Simulation summary

formula  symmetry  functional  result
Li2TaNbO6  R3  r²SCAN  Vzz at the Ta nucleus 7.07 ×10²¹ V/m²; (Vxx − Vyy)/Vzz at the Ta site 0.00; magnitude of the Ta quadrupole coupling constant 542 MHz; Ta NQR frequency ν_NQR (highest line) 116 MHz; Vzz at the Nb nucleus 2.09 ×10²¹ V/m²; (Vxx − Vyy)/Vzz at the Nb site 0.00
monoclinic OPb3SSe  P2_1/m, #11  r2SCAN+rVV10  Vzz at the O nucleus 1.96 ×10²¹ V/m²; (Vxx − Vyy)/Vzz at the O site 0.45; magnitude of the O quadrupole coupling constant 1.21 MHz; O NQR frequency ν_NQR (highest line) 0.351 MHz; Vzz at the Se nucleus -8.15 ×10²¹ V/m²; (Vxx − Vyy)/Vzz at the Se site 0.06
tetragonal Al4Au3Ba2Cu  P-4m2, #115  r²SCAN  Vzz at the Ba nucleus 2.37 ×10²¹ V/m²; (Vxx − Vyy)/Vzz at the Ba site 0.08; magnitude of the Ba quadrupole coupling constant 13.5 MHz; Ba NQR frequency ν_NQR (highest line) 6.77 MHz; Vzz at the Cu nucleus 2.39 ×10²¹ V/m²; (Vxx − Vyy)/Vzz at the Cu site 0.00
orthorhombic F2OPt  Pca2_1, #29  r2SCAN+rVV10  Vzz at the O nucleus -21.6 ×10²¹ V/m²; (Vxx − Vyy)/Vzz at the O site 0.21; magnitude of the O quadrupole coupling constant 13.4 MHz; O NQR frequency ν_NQR (highest line) 3.98 MHz
orthorhombic Co3La2  Cmce, #64  r²SCAN  Vzz at the La nucleus -13.0 ×10²¹ V/m²; (Vxx − Vyy)/Vzz at the La site 0.75; magnitude of the La quadrupole coupling constant 64.8 MHz; La NQR frequency ν_NQR (highest line) 13.1 MHz
orthorhombic N2PTi4  Cmcm, #63  r²SCAN  Vzz at the P nucleus -2.58 ×10²¹ V/m²; (Vxx − Vyy)/Vzz at the P site 0.86; Vzz at the N nucleus -1.40 ×10²¹ V/m²; (Vxx − Vyy)/Vzz at the N site 0.61; magnitude of the N quadrupole coupling constant 0.694 MHz; N NQR frequency ν_NQR (highest line) 0.627 MHz
monoclinic InP2Pd8  C2/m, #12  r²SCAN  Vzz at the In nucleus 3.56 ×10²¹ V/m²; (Vxx − Vyy)/Vzz at the In site 0.79; magnitude of the In quadrupole coupling constant 66.4 MHz; In NQR frequency ν_NQR (highest line) 10.5 MHz; Vzz at the P nucleus -1.81 ×10²¹ V/m²; (Vxx − Vyy)/Vzz at the P site 0.46
tetragonal ordered Mg0.5Zn0.5Pd7  P4/mmm, #123  r²SCAN  Vzz at the Mg nucleus -0.11 ×10²¹ V/m²; (Vxx − Vyy)/Vzz at the Mg site 0.00; magnitude of the Mg quadrupole coupling constant 0.553 MHz; Mg NQR frequency ν_NQR (highest line) 0.166 MHz; Vzz at the Zn nucleus -0.19 ×10²¹ V/m²; (Vxx − Vyy)/Vzz at the Zn site 0.00
Sn6TaOF15  Cc  r²SCAN  Vzz at the Ta nucleus -15.3 ×10²¹ V/m²; (Vxx − Vyy)/Vzz at the Ta site 0.24; magnitude of the Ta quadrupole coupling constant 1173 MHz; Ta NQR frequency ν_NQR (highest line) 250 MHz; Vzz at the O nucleus 2.70 ×10²¹ V/m²; (Vxx − Vyy)/Vzz at the O site 0.56
Cs2CuCrS4  C2/c  r2SCAN+rVV10  Vzz at the Cs nucleus 6.09 ×10²¹ V/m²; (Vxx − Vyy)/Vzz at the Cs site 0.64; magnitude of the Cs quadrupole coupling constant 0.505 MHz; Cs NQR frequency ν_NQR (highest line) 0.104 MHz; Vzz at the Cu nucleus 0.83 ×10²¹ V/m²; (Vxx − Vyy)/Vzz at the Cu site 0.75
monoclinic Ga2La8Sn  C2/m, #12  r²SCAN  Vzz at the Ga nucleus 1.92 ×10²¹ V/m²; (Vxx − Vyy)/Vzz at the Ga site 0.66; magnitude of the Ga quadrupole coupling constant 7.92 MHz; Ga NQR frequency ν_NQR (highest line) 4.24 MHz; Vzz at the Sn nucleus -3.80 ×10²¹ V/m²; (Vxx − Vyy)/Vzz at the Sn site 0.82
rhombohedral CZnZr2  R-3m, #166  r²SCAN  Vzz at the Zr nucleus 5.52 ×10²¹ V/m²; (Vxx − Vyy)/Vzz at the Zr site 0.00; magnitude of the Zr quadrupole coupling constant 23.5 MHz; Zr NQR frequency ν_NQR (highest line) 7.04 MHz; Vzz at the Zn nucleus -7.61 ×10²¹ V/m²; (Vxx − Vyy)/Vzz at the Zn site 0.00